Computed values

intermetallic CoNi8 (I4/mmm)
functional: SevenNet-0 (machine-learned potential)
modulus of rigidity (Hill average): 80.84 GPa
aggregate Young's modulus Y (VRH): 216.4 GPa
C11: 353.6 GPa
C12: 123.9 GPa
C13: 191.5 GPa
C33: 288.9 GPa

AgSnSb (F-43m)
functional: PET-OMAD-S (machine-learned potential)
formation energy from the elements: 0.06 eV/atom